DFT results

compound	space group	case	theory	vacuum work function [eV]
ZrTi3Se8	-	sheet	DFT-PBEsol	5.34
Al3ZnNb2(10-10) surface	P6_3/mmc	slab thickness = 4.4 Å	DFT-r2SCAN	4.36
Pd2PtFe3(110) surface	Pmmm	slab thickness = 8.7 Å	DFT-HSE06	4.58
Ni3Ti3Ge2Si(10-10) surface	P-62m	slab thickness = 5.3 Å	DFT-PBEsol	3.79
eta-Sn4Au(010) surface	Ccce	slab thickness = 11.7 Å	DFT-HSE06	4.08
Ta4NbC5	-	(001) film, about 9 Å thick, with Ti for the outermost Ta	DFT-PBEsol	4.00
Al3Cu7(100) surface	C2/m	slab thickness = 19.2 Å	r2SCAN+D4	4.26
CuYAs2(100) surface	I4/mmm	slab thickness = 7.7 Å	DFT-HSE06	4.58